First-principles data

With HSE06 + spin-orbit coupling, we obtain for SrCuScSeS2 (Cmcm) a ratio of a-axis electrical conductivity to relaxation time at 900 K without doping of 0.00029 ×10¹⁸ per Ω m s, an undoped electrical conductivity over relaxation time along the b axis at 900 K of 5.9e-05 ×10¹⁸ per Ω m s and a σcc/τ at zero doping and T = 900 K of 0.00014 ×10¹⁸ per Ω m s. Calculations on NaCdSb (Pnma) with HSE06 + spin-orbit coupling yield a ratio of electrical conductivity to relaxation time at 300 K without doping of 0.00028 ×10¹⁸ per Ω m s, a ratio of electrical conductivity to relaxation time at 600 K without doping of 0.061 ×10¹⁸ per Ω m s and a ratio of electrical conductivity to relaxation time at 900 K without doping of 0.49 ×10¹⁸ per Ω m s.